formula	space group	functional	remark	net spin moment [μB/atom]	expt.
GdFeO3-type PrTiO3	-	DFT (r2SCAN)	4f moments left out; the magnetic order is undecided	0.00	PrTiO3 (phase not stated): saturation moment per atom 0.1 μB (4.2 K, net moment of non-collinear magnetic structure, magnetization)
La3ReO6Cl3	P63/m	r2SCAN+rVV10	-	0.00	-
gadolinium aluminate perovskite	-	hybrid DFT (HSE06)	-	0.00	-
trigonal CoNi2	P-3m1, #164	DFT (r2SCAN)	-	1.10	-
tetragonal MgP2	P41212, #92	DFT (r2SCAN)	-	0.00	-
tetragonal MnFeSn4	P4/m, #83	DFT (r2SCAN)	-	0.00	-
monoclinic bismuth oxide	P21/m, #11	r2SCAN+D4	-	0.00	-
orthorhombic Sc2Ge3Te	Cmcm, #63	r2SCAN+rVV10	-	0.00	-